Calculated properties

- alpha-SnO in P4/nmm, tetragonal, Sb at the Sn position, 12.5% Sb: vdW-DF-cx DOS within ~0.4 eV of EF 0.138 states/eV per atom
- Ge2 Hf3 in P4/mbm, tetragonal, Au at the Ge position, 1 in 12: TM DOS within ~0.4 eV of EF 0.688 states/eV per atom
- Ag10 Au1 Pt1 in Cm, monoclinic: EAM (force field) average volume per atom 16.8 Å³ per atom
- Ir1 Pt1 Sr6 in P-31c, trigonal, neutral Sr vacancy defect, 32-atom cell: r2SCAN DOS within ~0.4 eV of EF 0.586 states/eV per atom
- Mg2CdS2Se in Cmc21, Au substituting for Mg, 1 in 12: LDA (remark: doubtful) total spin moment ms of the cell 0.480 μ_B, highest spin magnetic moment among all atomic sites 0.117 μ_B
- Bi2S3 in P-1: HSE06 theoretical largest gap near EF 1.216 eV, theoretical gap between the highest occupied and lowest unoccupied levels 1.216 eV [lab value: Bi2S3 (phase not stated): band gap = 1.3 eV (direct, approximate)]
- Ac1 O6 Os1 Rb2 in Fm-3m, cubic, Cl at the O position, 4.17% Cl: PBEsol DOS within ~0.4 eV of EF 0.499 states/eV per atom
- Ga1 Pt3 Sc4(11-20) surface in R-3m, rhombohedral, 11.6 Å film: WC DOS within ~0.2 eV of EF 0.626 states/eV per atom
- TiCu2Al in Fm-3m, (110) surface, 8.4 Å film: HISS theoretical electronic band gap 0.00 eV
- Cr5 Ir1 in P4/mmm, tetragonal, neutral Ir vacancy defect, 24-atom cell: SCAN+rVV10 (remark: doubtful) DOS within ~0.4 eV of EF 0.533 states/eV per atom, near-EF spin polarization 29.28 %, total spin moment ms of the cell 8.865 μ_B, highest spin magnetic moment among all atomic sites 2.176 μ_B
- Ag1 Cu2 Sc4 Zn1 in R-3m, rhombohedral, Pt at the Cu position, 1 in 8: PBEsol DOS within ~0.4 eV of EF 0.868 states/eV per atom
- CuV2F12, O substituting for F (site 6 of 6) in a sheet, 8.33% O: r2SCAN (remark: doubtful) valence band maximum below the vacuum level 8.65 eV
- In2 O8 Sn1 Te1 in Cmmm, orthorhombic, Al at the Sn position, 1 in 4: PBEsol total spin moment ms of the cell 0.925 μ_B, highest spin magnetic moment among all atomic sites 0.156 μ_B
- Ga2 Sc5 Si1 in Fmmm, orthorhombic, neutral Sc vacancy defect (11-fold site), 32-atom cell: PBEsol (remark: doubtful: it relaxed to a cell whose proportions differ from the given one's by over 8%) DOS within ~0.4 eV of EF 1.012 states/eV per atom
- Ta4V4Pd in Cm: AM05 DOS within ~0.4 eV of EF 1.047 states/eV per atom
- Ag3PS3 in R3c: PBEsol effective mass of electrons 0.44 m0